DFT results

When ordered CdTe₀.₂₅S₀.₇₅ [P4̄3m, cubic] is calculated with DFT (LDA), the mean atomic volume is 26.5 Å3/atom.

When ordered Hf₀.₂₅Ti₀.₂₅Zr₀.₅Se₂ [C222, orthorhombic] is calculated with AM05, the mean atomic volume is 24.4 Å3/atom.

When ordered Hf₀.₅Ti₀.₅O₂ [R3̄m, rhombohedral] is calculated with SevenNet-l3i5 (machine-learned potential), the mean atomic volume is 10.1 Å3/atom.

We ran DFT (PBEsol) on ordered InAs₀.₇₅P₀.₂₅ [P4̄3m, cubic] and found that its mean atomic volume is 28.0 Å3/atom.